Calculated properties

crystal	case	method	remark	result
the aqueous cleavage of the Si-N bond of SiF3-N(SiH3)2 (a cluster model of silicon nitride) by H2O2 (keeping its O-O bond)	3 further explicit waters, etchant at 1 mol/L, an alternative to the lowest path found, associative path	LC-ωPBE-D3(BJ)/SMD//B3LYP-D4	this method missed its lab check; ωB97M-V's Si-N barriers are far below those from measured etch rates	Gibbs free energy barrier at 25 °C (largest rise from the reactants or any preceding minimum) 51.9 kJ/mol
the aqueous cleavage of the Si-O bond of Si(C6H5)(OH)2-OSiH3 (a cluster model of a low-k film or a silane's monolayer) by HF2⁻	3 further explicit waters, etchant at 1 mol/L, an alternative to the lowest path found, associative path	r2SCAN-D4/SMD//B3LYP-D4	this method missed its lab check	Gibbs free energy barrier at 25 °C (largest rise from the reactants or any preceding minimum) 45.3 kJ/mol
acid-assisted hydrolytic rupture of the Si–Br bond in Si(SiH3)3–Br (a cluster mimicking halogen-etched silicon) by the H3O⁺ ion in aqueous media	1 further explicit water, etchant at 1 mol/L, associative path	r2SCAN-D4/SMD//B3LYP-D4	this method missed its lab check; rough, as its top isn't a saddle; with so few waters the barrier may be far off	Gibbs free energy barrier at 25 °C (largest rise from the reactants or any preceding minimum) 123.9 kJ/mol; log10 of the per-bond transition state theory rate in s⁻¹ at 25 °C in 1 M etchant -8.9
In–N bond cleavage in InCl2(H2O)-NHIn(OH)2(H2O) (a cluster model of InN) by OH⁻ in aqueous solution	microsolvated by 3 additional H2O, c(etchant) = 1 mol/L, bond hydrolysis	LC-ωPBE-D3(BJ)/SMD//B3LYP-D4	this method missed its lab check; the metal has fewer neighbors than in many solids, so may react far more easily than its film; the metal may hold too few waters; ωB97M-V's barriers on metals are below measured ones; forms with a further bridge, which can be much lower, were left out	Gibbs free energy barrier at 25 °C (largest rise from the reactants or any preceding minimum) 59.9 kJ/mol; log10 of the per-bond transition state theory rate in s⁻¹ at 25 °C in 1 M etchant 2.3